r²SCAN+rVV10 predicts that Cu(001) in contact with Ta-terminated Ta2N(0001) (ε-Fe2N type) has a W_sep of 4.41 J m-2, a work of adhesion (limited to the metal's work of cohesion) of 4.04 J m-2, a wetting angle of 0 ° and an interfacial distance of 1.99 Å.

r2SCAN predicts that V3Sb/ZnO(0001) has an interfacial energy γ of -0.80 J m-2.

r²SCAN+rVV10 predicts that an I4/mcm Ta2B(001)/Fd-3m SrPd2(100) junction has a W_sep of 3.36 J m-2, a shortest nearest-neighbor distance across the interface of 2.58 Å and a Φ(Ta2B) − Φ(SrPd2) of 1.33 eV.

r2SCAN predicts that V3Ir on Cd2SeTe(110) has an interfacial energy γ of 1.51 J m-2.

r²SCAN+rVV10 predicts that I41/amd Sn(100) on F-43m AlSb(110) (remark: this method failed a lab check: work of separation) has a W_sep of 0.74 J m-2.

r²SCAN+rVV10 gives an Im-3m Fe(110)/P31c Si3N4(10-10) junction a shortest nearest-neighbor distance across the interface of 1.96 Å and an interface dipole of -0.91 eV.

r²SCAN+rVV10 with HSE06 band edges gives P6/mmm SrAg5(0001) on R-3m B6P(0001) (remark: this method failed a lab check: a barrier's change between two metals on one substrate) a Schottky barrier height for electrons of 1.53 eV and a Schottky barrier height for holes of 1.67 eV.

HSE06+SOC predicts that Hg0.375Zn0.4375Cd0.1875S/ZnS0.0625Se0.9375 on GaAs(001) has a conduction band offset (ZnS0.0625Se0.9375 relative to Hg0.375Zn0.4375Cd0.1875S) of 0.955 eV, a valence band offset (Hg0.375Zn0.4375Cd0.1875S relative to ZnS0.0625Se0.9375) of -0.335 eV, a calculated E_g(Hg0.375Zn0.4375Cd0.1875S) of 1.720 eV and a calculated E_g(ZnS0.0625Se0.9375) of 2.340 eV.

r²SCAN+rVV10 predicts that Cu(001) in contact with PdCoO2(01−12) (delafossite type) has an interfacial distance of 1.65 Å.

r²SCAN+rVV10 gives an I4/mmm MoSi2(110)/Imma MgB7(001) junction (remark: this method failed a lab check: work of separation) a W_sep of 2.61 J m-2.

r²SCAN+rVV10 with HSE06 band edges predicts that F-43m InSb(110) on P6_3/mmc BN(0001) has a valence band offset (InSb relative to BN) of 2.21 eV and a conduction band offset (InSb relative to BN) of -3.21 eV.

r²SCAN+rVV10 with HSE06 band edges gives C2/c Bi2Se3O10(110) on R-3m SnSb2Te4(0001) a valence band offset (Bi2Se3O10 relative to SnSb2Te4) of -2.82 eV.

r²SCAN with hybrid band edges predicts that amorphous Be1O0.61N0.26 on 4H-SiC (remark: a learned potential made the glass; this method failed a lab check: barrier for electrons) has an electron tunneling barrier of 1.659 eV.

r²SCAN+rVV10 gives K(110) in contact with KTaO3(110) (cubic perovskite type) (remark: this method failed a lab check: a work of adhesion's change between two substrates) a W_sep of 0.79 J m-2, a work of adhesion (limited to the metal's work of cohesion) of 0.26 J m-2 and a wetting angle of 0 °.

r²SCAN+rVV10 predicts that Ag(001) on NiGe(210) (MnP structure) has a W_sep of 1.88 J m-2, a work of adhesion (limited to the metal's work of cohesion) of 1.88 J m-2, a wetting angle of 63 ° and an interfacial distance of 1.80 Å.

r²SCAN+rVV10 predicts that Ta(110) in contact with CaO(110) (rock salt type) (remark: this method failed a lab check: a work of adhesion's change between two substrates) has a W_sep of 2.38 J m-2, a work of adhesion (limited to the metal's work of cohesion) of 2.38 J m-2 and a wetting angle of 100 °.